Computed values

When LiSrP [P-6m2] is calculated with DFT (r2SCAN), the atomic volume is 22.5 Å³/atom.
We ran r2SCAN+rVV10 on HfScTe4I [#25] and found that its width of the hyperbolic energy window is 0.00 eV, its C* is 4, its L* is 63, its CIELAB a* is 1, its yellowness (b*) is -3 and its flat-surface solar absorptance is 65 %.